DFT results

Task: estimate the r2SCAN result for Ti3TlN (Pm-3m).
Answer: avg. Bader vol. (Ti) 11.3 Å^3, avg. Bader vol. (Tl) 28.5 Å^3 and avg. Bader vol. (N) 12.1 Å^3